Computed values

1. Y6Rh2Ga (space group Immm): r²SCAN nearest-neighbour Rh–Rh distance 2.64 Å, NN Y–Rh separation 2.71 Å, NN Y–Ga separation 3.07 Å